{"formula": "the reaction Ir(CH2CHCHCH2)(Cp)* → Ir(Cp)* + CH2CHCHCH2* on Ir(100)", "xc": "RPBE//rev-vdW-DF2", "remark": "the path may rise further; only an estimate, as no saddle converged; the reactant is unbound in this method, so this means little", "activation energy (Ea) relative to the adsorbed reactant state [eV]": 1.79}
{"formula": "reaction Rh(C2H4)2(Cp)* → Rh(C2H4)(Cp)* + C2H4* on Rh(211) precovered with 7.9 NH per nm²", "case": "surface cell area 1.78 nm²", "xc": "rev-vdW-DF2", "remark": "this method missed its lab check on clean surfaces' barriers; the layer rearranges into a higher form than its reference, and a lower one may exist", "activation energy (Ea) relative to the adsorbed reactant state [eV]": 0.94}
{"formula": "surface reaction HCHO(ad) → HCO(ad) + H(ad) on ethylbenzene-modified Ru(0001) (1.3 molecules nm⁻²)", "case": "1.59 nm² cell, PhEt: ethylbenzene", "xc": "RPBE//rev-vdW-DF2", "activation energy (Ea) relative to the adsorbed reactant state [eV]": 0.08}